DFT results

Formula  Space group  Case  Functional  Lowest optical phonon at the zone centre (negative if imaginary) [cm⁻¹]
F6 In1 Nb1  Fm-3m, #225  -  SevenNet-0 (machine-learned potential)  22.93
Mg3 S1 Te2  P-3m1, #164  +1% biaxial strain in the (10-10) plane  DFT-r2SCAN  63.06